Simulation summary

formula & case & method & remark & C_Q (e²qQ/h) of ¹¹⁵In [MHz] \\
\hline
amorphous InGaZnO4 (cooled at 270 K/ps) & In atom (bonded to 4 O; 3.15 Å from the defect) at an O vacancy holding one H (charge -1; as H on metal; the missing O was bonded to 2 In, 1 Ga and 1 Zn; nearest metals In at 1.9 Å, Ga at 1.9 Å, Zn at 2.0 Å, In at 2.7 Å and Ga at 3.6 Å) & HSE06 on r2SCAN geometries & such values missed their lab check, which had only other elements; a learned potential made the glass; it may ionize in a larger cell; metals trap two of the electrons, and in HSE06 such forms are almost never as stable as charge +1 & 128 \\